DFT results

Mo(NH)(PF3)2* decomposition to MoN(PF3)2* + H* over Mo/N-terminated β-Mo2N(001); r²SCAN+rVV10//rev-vdW-DF2 (remark: the same calculation in rev-vdW-DF2 missed its lab check); barrier height from the adsorbed reactant to the transition state 1.26 eV
SiBrN(CH3)2(ads) → SiN(CH3)2(ads) + Br(ads) on Si-terminated tetragonal WSi2(112); rev-vdW-DF2 (remark: this method missed its lab check); barrier height from the adsorbed reactant to the transition state 0.26 eV
the reaction HI* → H* + I* on Rh(111) precovered with 6.0 I per nm², 1.01 nm² cell; r²SCAN+rVV10//rev-vdW-DF2 (remark: the same calculation in rev-vdW-DF2 missed its lab check on clean surfaces' barriers; the saddle is mainly another motion than the bond's breaking; the slab's lower magnetic state isn't used); barrier height from the adsorbed reactant to the transition state 0.19 eV; activation energy of the reverse reaction from the separately adsorbed products 1.19 eV
reaction SiH2CH3* → CH3* + SiH2* on Ni-terminated δ-Ni2Si(100) (axes b < a < c); rev-vdW-DF2 (remark: this method missed its lab check); barrier height from the adsorbed reactant to the transition state 1.04 eV
HCOOH* → HCO* + OH* on Mo(321); optB88-vdW//rev-vdW-DF2 (remark: the same calculation in rev-vdW-DF2 missed its lab check); barrier height from the adsorbed reactant to the transition state 0.22 eV; ETS relative to the gas-phase reactant -1.54 eV
the reaction Si(CH3)(OC(CH3)(CHC(CH3)(O)))* → SiOC(CH3)(CHC(CH3)(O))* + CH3* on Ru(0001); r²SCAN+rVV10//rev-vdW-DF2 (remark: the same calculation in rev-vdW-DF2 missed its lab check); barrier height from the adsorbed reactant to the transition state 1.44 eV
reaction ring-C6* → chain-C6* on Si-terminated C54-TiSi2(111), chain-C6: a chain of bare carbon atoms, ring-C6: a ring of bare carbon atoms; RPBE//rev-vdW-DF2 (remark: the surface itself rearranges); barrier height from the adsorbed reactant to the transition state 1.09 eV
dissociation of adsorbed cyclo[CCCH2CH2CH(O)CHCH2CH2] into cyclo[CCCH2CH2CCH(O)CH2CH2]* and H* on Ir(211); r²SCAN+rVV10//rev-vdW-DF2 (remark: the same calculation in rev-vdW-DF2 missed its lab check); barrier height from the adsorbed reactant to the transition state 0.82 eV